First-principles data

With MS2, we obtain for NbW2MoSe8 in Pmm2 a calculated bandgap of 0.00 eV.